{"compound": "zinc-blende titanium(IV) carbide", "system": "neutral H interstitial defect (H_i), simulation box of 32 atoms", "method": "r2SCAN", "calculated largest Eg near the Fermi energy [eV]": 0.566, "calculated electronic gap between occupied and empty levels [eV]": 0.000}